Simulation summary

Compound & Space group & Functional & Result \\
\hline
ScAlF$_{6}$ & R$\bar{3}$ & r2SCAN meta-GGA & volume 13.0 Å³/atom \\
NiCuZn & Imm2 & DFT (PBEsol) & volume 11.5 Å³/atom \\
LiBeP & F$\bar{4}$3m & HSE06 hybrid DFT & energy of formation -0.58 eV/atom \\
ZnIn2Se4 & I-4 & r2SCAN+rVV10 & net moment 0.00 μB/atom \\
RbPd$_{2}$As$_{2}$ & Cmcm & r2SCAN meta-GGA & phonon-limited resistivity at 300 K 50.9 μΩ cm \\
Li$_{2}$BaZnAs$_{2}$ & P2$_{1}$/c & HSE06 hybrid DFT & calculated least direct gap 1.32 eV \\
BaCa$_{2}$I$_{6}$ & P$\bar{3}$1m & the Bethe-Salpeter equation (on r2SCAN's bands) & total oscillator strength of the first bright exciton 0.23 per nm³; height of the lowest singlet exciton above the lowest triplet 72.1 meV; binding energy of the lowest singlet exciton by the Bethe-Salpeter equation 0.780 eV; height of the first bright exciton above the lowest singlet 198 meV \\
YP5 & P21/m & r2SCAN with independent particles and G0W0's gap, at long wavelengths & long-wave birefringence by independent particles 0.153; long-wave refractive index by independent particles 3.28 \\